DFT results

With HSE06 ΔSCF on r²SCAN+rVV10 geometries, we obtain for a surface Ga atom (bonded to H and 3 O; 1.9 Å below the adsorbate-free surface's top heavy atom) beside reacted trisilylamine (split into H8NSi3 (on O and Zn) and H (on Ga)) on clean a-InGaZnO4 slab (coverage 0.86 per nm²) (remark: its lab check passed, but had no case like this; one small patch, and a learned potential made the glass; other products may be lower) a Ga 2p3/2 binding energy shift relative to the substrate peak of -0.10 eV.